Q: What does LDA give for LaPt5P [P4/mmm]?
A: The mean atomic volume is 16.6 Å^3/atom.